| Compound | Case | Method | Remark | Spin-up minus spin-down electron count in the atom's Voronoi cell [electrons] |
|---|---|---|---|---|
| 4H-SiC | C-site vacancy paired with a Si-site vacancy, 4H polytype, charge 0, spin 1, on the hexagonal site of Si and the quasi-cubic site of C, about Cs symmetry, nucleus: Si with 4 C at 1.83 to 1.90 Å, 1.83 Å from the atom with the most spin, mean of 2 alike | PBEsol on HSE06 geometries | the ground state is unsure | 0.014 |